MACE-MPA-0+D3(BJ) (machine-learned potential) gives ordered Ta₀.₇₅Nb₀.₂₅CoGe in #215 (+0.5% strain applied along the [110] axis) a cell volume per atom of 15 Å3/atom.
SevenNet-l3i5 (machine-learned potential) predicts that WMoIrCo in #47 has a cell volume per atom of 14 Å3/atom.